At the MACE-MPA-0 (machine-learned potential) level, a Fe₂Rh₃Cu(101̄0) slab (space group P3̄m1) (film thickness 7.2 Å) shows a γ_surf of 1.98 J/m².
According to HSE, a neutral Sn vacancy in Sc4Ru2GaSn (space group R-3m) (32-atom cell) has a DOS near E_F (about ±0.4 eV) of 0.385 states/eV per atom.
According to r2SCAN+SOC, a Sc₃SeS₂(001) slab (space group Immm) (film thickness 16.7 Å) has a DOS near E_F (about ±0.2 eV) of 0.645 states/eV per atom.
According to r2SCAN-L, Re substituting for Mn in MnFeSi2 (space group Fm-3m) (1 in 8) (remark: doubtful: it includes the strain energy of another functional's geometry) has a ΔE_sub of 0.91 eV.